First-principles data

| Compound | Space group | Case | Theory | Remark | Result |
|---|---|---|---|---|---|
| germanium | - | substitutional W, at the measured lattice, charge -1, spin 1/2, about D2d symmetry, nucleus: Ge with 4 Ge at 2.45 Å, 6.17 Å from the atom with the most spin, mean of 4 alike | DD-PBE0 on HSE06 geometries | the isotropic part lacks core polarization | isotropic hyperfine coupling A_iso of the ⁷³Ge nucleus -1.41 MHz; uniaxial part (A∥ − A_iso)/2 of the Ge-73 hyperfine tensor -0.21 MHz |
| amorphous indium-gallium oxide (1:2 In:Ga) | - | O atom (bonded to 2 In and 1 Ga; 3.84 Å from the defect) at interstitial H (charge -1; as a hydroxyl; nearest metals Ga at 2.5 Å, In at 2.7 Å, Ga at 3.1 Å, In at 3.2 Å and Ga at 3.2 Å) | DFT-r2SCAN | not checked against measurements; a learned potential made the glass; the structure isn't a minimum in HSE06; metals trap two of the electrons, and in HSE06 such forms are almost never as stable as charge +1; includes a lasting rearrangement of the glass; without the cell's charged background, about 0.2 eV higher per unit of positive charge; with the core hole its sign may differ | initial-state O 1s core-level binding energy shift relative to the O average in the defect-free film -0.20 eV; O 1s binding energy shift without final-state effects, relative to the same atom in the absence of the defect -0.01 eV |
| gold dialuminide | Fm3̄m | Ar bound to the Al vacancy | PBEsol on rescaled r2SCAN geometries | not checked against measurements | log10 of the vacancy concentration per host atom required to trap 50% of the Ar at 100 °C -34.2; log10 of the vacancy concentration per host atom required to trap 50% of the Ar at 400 °C -19.3; log10 of the vacancy concentration per host atom required to trap 50% of the Ar at 800 °C -12.4 |
| amorphous In-Ga-Zn oxide (In:Ga:Zn = 5:1:6) | - | Zn atom (bonded to 4 O; 3.81 Å from the defect) at interstitial H (charge -1; as a hydroxyl; nearest metals Zn at 2.3 Å, Zn at 2.6 Å, In at 2.7 Å, In at 2.9 Å and In at 2.9 Å) | HSE06 on r2SCAN geometries | such values missed their lab check; a learned potential made the glass; it may ionize in a larger cell; metals trap two of the electrons, and in HSE06 such forms are almost never as stable as charge +1; includes a lasting rearrangement of the glass | electric quadrupole interaction constant C_Q(⁶⁷Zn) 16.7 MHz |
| AlN(0001), with NH2 on three in four of the top Al atoms and NH3 on the rest | - | one impact of a neutral 25 eV Ar atom, incident along the normal, on a line that passes 0.88 Å from H 0.5 Å above the top and 0.77 Å from H 0.3 Å above the top, slab at 0 K, at the moment of the greatest force on the projectile | r2SCAN+rVV10 on r2SCAN geometries | not checked against measurements; one trajectory, not a mean | potential energy relative to the slab at rest and the projectile at infinity 9.05 eV |
| monoclinic HfO2 | P21/c | Ca on Hf's site next to a vacancy of O, charge +1, spin 1/2, on the O site with 3 Hf at a mean 2.08 Å, about C1 symmetry, nucleus: Hf with 7 O at 2.02 to 2.24 Å, 2.12 Å from the atom with the most spin | DFT-HSE06 | this charge is never the stable one; the isotropic part lacks core polarization | isotropic hyperfine coupling constant of ¹⁷⁷Hf -18.4 MHz; ¹⁷⁷Hf anisotropic hyperfine parameter b (A∥ = a + 2b) -0.62 MHz |
| clean InP(110) | - | reaction CBr4(g) → CBr3* + Br* (dissociative adsorption; CBr3 goes to the P atom and Br to the In atom) at two top atoms that face each other across a trough (bare In and bare P), 1.47 nm² cell | RPBE//r2SCAN+rVV10 | r2SCAN+rVV10 missed its lab check on barriers; its electronic state is in doubt | activation energy from the adsorbed state 0.95 eV; transition-state energy relative to the separated reactants 1.04 eV; overall reaction barrier, maximum energy rise from any state to a subsequent state 1.04 eV |
| the reaction Mo2N(s) + MoBr4(g) → 2 MoBr2(s) + MoN(s) | - | - | RPBE//rev-vdW-DF2 | this method missed its lab check, putting depositions too far uphill | reaction energy from total electronic energies -1.10 eV; ΔG at 200 °C with each gas at 1 bar 0.18 eV; ΔG at 300 °C with each gas at 1 bar 0.43 eV; ΔG at 400 °C with each gas at 1 bar 0.68 eV |
| hafnium(IV) carbide | Fm3̄m | vacancy-mediated La diffusion, on Hf's site, paired with a vacancy of Hf, rich limits set by the pure elements or spontaneous vacancies, ignoring other compounds | RPBE on r2SCAN geometries | the same calculation in r2SCAN missed its lab check; an upper bound; a lower path may be missing; diffusion in real samples may be far faster | activation energy of diffusion with equilibrium vacancies, Hf-rich 9.74 eV; activation energy of diffusion with equilibrium vacancies, C-rich 8.62 eV |
| hfac adsorbed on Al/Cu-terminated θ-CuAl2(101) | - | hfac: hexafluoroacetylacetonate | r2SCAN+rVV10//rev-vdW-DF2 | the same calculation in rev-vdW-DF2 missed its lab check; the surface itself rearranges | formation energy relative to H₂O(g), CH₄(g), HF(g) and H₂(g) 8.07 eV |
| monoclinic ZrO2 | P21/c | C on O's site, on the O site with 4 Zr neighbours at a mean 2.21 Å, net spin 1 μB at charge +1 and 0 μB at charge 0, in a metastable form at charge +1 | DFT-r2SCAN | one charge is never the lowest (negative U); the host also self-traps holes; such barriers missed their lab check, and real ones can be far lower | Eb,p (classical, CC diagram, q = 0 before capture) 0.25 eV; Marcus barrier for hole capture in charge state 0 0.24 eV |
| HfO₂/SiO₂/Si₀.₇₅Ge₀.₂₅(001) (channel strained to Si) | - | O atom (bonded to 2 Si at 1.65 to 1.66 Å with an angle of 142°; 2.1 Å from the defect's centre; 0.1 Å into the Si0.75Ge0.25 from the Si0.75Ge0.25/SiO2 interface at the channel's upper face) at a Si dangling bond (backed by one Ge, one O and one Si) with added F (charge 0; 0.2 Å into the Si0.75Ge0.25 from the Si0.75Ge0.25/SiO2 interface at the channel's upper face) in a stack | PBEsol ΔSCF on HSE06 geometries | atoms' shifts narrowly missed their lab check; one small model of the interface; the alloy is an ordered stand-in; includes this model's interface dipole | O 1s XPS peak shift on the binding-energy scale, measured from the mean position inside the defect-free amorphous SiO₂ covering the top of the channel -0.83 eV; initial-state component of the O 1s BE shift with respect to the mean line in the undefected amorphous SiO₂ on the channel's upper face 0.22 eV; final-state (screening) part of the O 1s shift relative to the mean line inside the amorphous SiO₂ on the channel's upper face without the defect -1.05 eV |
| MoSi2 | I4/mmm | cleavage through a sheet of Ge on Si sites in the (001) plane, C11b structure, 2.44 Ge per nm² or 1 per 4 primitive cells of the plane, neutral cell, cut between atomic planes 1.33 Å apart, with Si outermost on both sides | DFT-r2SCAN | not checked against measurements | change in relaxed cleavage energy per germanium atom (energy of segregation from the crystal to the cleaved surface, negative means embrittlement) -0.88 eV; relative change in relaxed W_sep vs. the pure crystal -6.9 %; Griffith work of fracture after relaxation (both fracture surfaces together) 4.58 J m-2 |
| F at the Σ17 [001] (530) STGB in W (bcc) | - | substituting for W, 3.42 solute atoms per nm² | r2SCAN + Landauer transport | this method missed its lab check on pure metals' clean boundaries; the solute changed the boundary's structure; may not be converged | solute-induced increase in specific grain boundary resistance -0.11 fΩ m²; specific resistance 1.44 fΩ m²; average electron reflection coefficient 54.7 %; area-normalised Landauer conductance, G/A 0.3809 ×10¹⁵ S/m² |
| Pca2_1 Hf₀.₅Zr₀.₅O₂ (100) slab in vacuum (6 cation layers) | - | polar axis c, Hf and Zr in alternate planes, 1×2 cell, bare, doped with 2 Sm for Hf and 1 O vacancy per 51 Å² cell, dopants in the outermost cation layer at the face with the lower vacuum level before doping | LDA on r2SCAN+rVV10 geometries | not checked against measurements; the doped film is only metastable | E_sol, Sm from bixbyite Sm₂O₃, monoclinic HfO₂ given off -0.225 eV per Sm; change in vacuum level difference upon doping (initially higher-E_vac face minus initially lower-E_vac face) 1.28 eV |
| Co(acac)2 adsorbed on Si-terminated CoSi2(111) precovered with 2.7 acac per nm² | - | 1.49 nm² cell, acac: acetylacetonate | rev-vdW-DF2 | an adsorbed state may be short-lived; the search may have missed a lower arrangement of the layer | maximum C-C bond length within the adsorbate 1.51 angstrom; d_max(Co-O) within the adsorbate 1.85 angstrom; adsorbate C–O bond length 1.29 angstrom |